DFT results

CaPd2NiGa4 (R-3m), Co substituting for Pd, 1 in 8 by r2SCAN → N(E) within ~0.4 eV of E<sub>F</sub> 0.402 states/eV per atom
AuCuIn<sub>6</sub>Pd<sub>8</sub> (I4/mmm) by SevenNet-l3i5 (machine-learned potential) → ΔH<sub>f</sub> -0.4 eV per atom
IrLu<sub>6</sub>O<sub>12</sub> (R-3) by PBEsol → calculated electronic band gap 0.3 eV
(001) Cl<sub>4</sub>HgK<sub>2</sub> surface (C2/m), 20.6 Å thick layer by PBEsol → valence band maximum below the vacuum level 5.8 eV